Task: estimate the harmonic transition-state theory on optB88-vdW//rev-vdW-DF2 result for the reaction Ru(cyclo[CH2CHCHCHCHCH])(PhEt)* → Ru(PhEt)* + cyclo[CH2CHCHCHCHCH]* on Ru(10-15) (PhEt: ethylbenzene) (remark: the same calculation in rev-vdW-DF2 missed its lab check on barriers; the barrier may be far too high, as the path may not begin at the reactant's lowest pose; no saddle, as the path falls straight to the products).
Answer: log10 of the forward rate constant in s⁻¹ (200 °C) 8.6, log10 of the forward rate constant in s⁻¹ (300 °C) 9.4, log10 of the forward rate constant in s⁻¹ (400 °C) 9.9 and log10 of the backward rate constant in s⁻¹ (300 °C, per site at unit coverages) 1.6

Q: What does harmonic transition-state theory on RPBE//rev-vdW-DF2 give for Rh(CO)* → Rh* + CO* on Rh(111) with 7.9 preadsorbed O atoms per nm² (slab cell with a surface area of 1.01 nm²) (remark: the layer rearranges into a higher form than its reference, and a lower one may exist; the search may have missed a lower arrangement of the layer)?
A: The log10 of the forward rate constant in s⁻¹ (200 °C) is 3.1, the log10 of the forward rate constant in s⁻¹ (300 °C) is 4.8, the log10 of the forward rate constant in s⁻¹ (400 °C) is 6.0 and the log10 of the backward rate constant in s⁻¹ (300 °C, per site at unit coverages) is 5.9.

Task: estimate the harmonic transition-state theory on RPBE//rev-vdW-DF2 result for the decomposition of adsorbed cyclo[CH2CH2CH2CHCHCH] to adsorbed 1,3-cyclohexadiene and adsorbed H on Mo(321) (chd: 1,3-cyclohexadiene).
Answer: log10 of the forward rate constant in s⁻¹ (200 °C) 9.5, log10 of the forward rate constant in s⁻¹ (300 °C) 10.1, log10 of the forward rate constant in s⁻¹ (400 °C) 10.6 and log10 of the backward rate constant in s⁻¹ (300 °C, per site at unit coverages) 4.8

Q: What does harmonic transition-state theory on r2SCAN+rVV10//rev-vdW-DF2 give for Al(CH3)3Br* dissociation to Al(CH3)2Br* + CH3* on Al3Ti(110)-Al (remark: the same calculation in rev-vdW-DF2 missed its lab check on barriers; only an estimate, as no saddle converged; further bonds break past the saddle)?
A: The log10 of the forward rate constant in s⁻¹ (200 °C) is 8.6, the log10 of the forward rate constant in s⁻¹ (300 °C) is 9.3 and the log10 of the forward rate constant in s⁻¹ (400 °C) is 9.8.

Q: What does harmonic transition-state theory on RPBE//rev-vdW-DF2 give for *CH3C(O)CC(CH2)O → *CH3C(O)CC(CH)O + *H over Ir(211)?
A: The log10 of the forward rate constant in s⁻¹ (200 °C) is 5.5, the log10 of the forward rate constant in s⁻¹ (300 °C) is 6.8, the log10 of the forward rate constant in s⁻¹ (400 °C) is 7.7 and the log10 of the backward rate constant in s⁻¹ (300 °C, per site at unit coverages) is 4.9.

Task: estimate the harmonic transition-state theory on RPBE//rev-vdW-DF2 result for CH3NC(CH2)N* dissociation to CH2CN* + CH3N* on RuAl(100)-Al.
Answer: log10 of the forward rate constant in s⁻¹ (200 °C) 1.8, log10 of the forward rate constant in s⁻¹ (300 °C) 3.9, log10 of the forward rate constant in s⁻¹ (400 °C) 5.4 and log10 of the backward rate constant in s⁻¹ (300 °C, per site at unit coverages) 10.9

Task: estimate the harmonic transition-state theory on RPBE//rev-vdW-DF2 result for the reaction P2* → 2 P* on Si-terminated C54-TiSi2(111).
Answer: log10 of the forward rate constant in s⁻¹ (200 °C) 8.3, log10 of the forward rate constant in s⁻¹ (300 °C) 9.0, log10 of the forward rate constant in s⁻¹ (400 °C) 9.5 and log10 of the backward rate constant in s⁻¹ (300 °C, per site at unit coverages) 7.4

Q: What does harmonic transition-state theory on r2SCAN+rVV10//rev-vdW-DF2 give for the surface reaction SiCl2N(C(CH3)(NCH(CH3)2))(CH(CH3)2)(ads) → SiClN(C(CH3)(NCH(CH3)2))(CH(CH3)2)(ads) + Cl(ads) on CoSi2(111) (Si termination) (remark: the same calculation in rev-vdW-DF2 missed its lab check on barriers)?
A: The log10 of the forward rate constant in s⁻¹ (200 °C) is 7.9, the log10 of the forward rate constant in s⁻¹ (300 °C) is 8.9, the log10 of the forward rate constant in s⁻¹ (400 °C) is 9.6 and the log10 of the backward rate constant in s⁻¹ (300 °C, per site at unit coverages) is 7.0.

Q: What does harmonic transition-state theory on RPBE//rev-vdW-DF2 give for the reaction Mo(N(CH3)2)* → Mo(CH3NCH2)* + H* on Si-terminated tetragonal MoSi2(112) (remark: the barrier may be too low, as DFT didn't follow the whole path)?
A: The log10 of the forward rate constant in s⁻¹ (200 °C) is 7.5, the log10 of the forward rate constant in s⁻¹ (300 °C) is 8.4, the log10 of the forward rate constant in s⁻¹ (400 °C) is 9.1 and the log10 of the backward rate constant in s⁻¹ (300 °C, per site at unit coverages) is 6.1.

Q: What does harmonic transition-state theory on r2SCAN+rVV10//rev-vdW-DF2 give for cyclo[CH(SiH2)CHCHCHCH](ads) → Cp(ads) + SiH2(ads) on the mixed Ru/Si-terminated (110) surface of CsCl-structured RuSi (remark: the same calculation in rev-vdW-DF2 missed its lab check on barriers)?
A: The log10 of the forward rate constant in s⁻¹ (200 °C) is 5.1, the log10 of the forward rate constant in s⁻¹ (300 °C) is 6.7, the log10 of the forward rate constant in s⁻¹ (400 °C) is 7.9 and the log10 of the backward rate constant in s⁻¹ (300 °C, per site at unit coverages) is 11.8.

Q: What does harmonic transition-state theory on r2SCAN+rVV10//rev-vdW-DF2 give for dissociation of adsorbed CH3N into CH2N* and H* on Al-terminated Al3Ta(110) (remark: the same calculation in rev-vdW-DF2 missed its lab check on barriers)?
A: The log10 of the forward rate constant in s⁻¹ (200 °C) is 0.2, the log10 of the forward rate constant in s⁻¹ (300 °C) is 2.5, the log10 of the forward rate constant in s⁻¹ (400 °C) is 4.1 and the log10 of the backward rate constant in s⁻¹ (300 °C, per site at unit coverages) is 11.1.

Task: estimate the harmonic transition-state theory on optB88-vdW//rev-vdW-DF2 result for the reaction CH2CNCH2* → CH2NCCH* + H* on Ni/Si-terminated NiSi(111) (remark: the same calculation in rev-vdW-DF2 missed its lab check on barriers; the surface itself rearranges).
Answer: log10 of the forward rate constant in s⁻¹ (200 °C) 3.6, log10 of the forward rate constant in s⁻¹ (300 °C) 5.3 and log10 of the forward rate constant in s⁻¹ (400 °C) 6.5

Task: estimate the harmonic transition-state theory on RPBE//rev-vdW-DF2 result for *Al(CH3)Cl → *Al(CH3) + *Cl over Cu(111) (remark: the saddle has no imaginary mode on a rigid slab).
Answer: log10 of the forward rate constant in s⁻¹ (200 °C) 8.5, log10 of the forward rate constant in s⁻¹ (300 °C) 9.2, log10 of the forward rate constant in s⁻¹ (400 °C) 9.7 and log10 of the backward rate constant in s⁻¹ (300 °C, per site at unit coverages) 12.0

Q: What does harmonic transition-state theory on rev-vdW-DF2 give for the reaction AlCl2* → AlCl* + Cl* on Al/Ni-terminated NiAl(110) (remark: this method missed its lab check on barriers; the saddle has no imaginary mode on a rigid slab)?
A: The log10 of the forward rate constant in s⁻¹ (200 °C) is 7.8, the log10 of the forward rate constant in s⁻¹ (300 °C) is 8.6, the log10 of the forward rate constant in s⁻¹ (400 °C) is 9.2 and the log10 of the backward rate constant in s⁻¹ (300 °C, per site at unit coverages) is 12.2.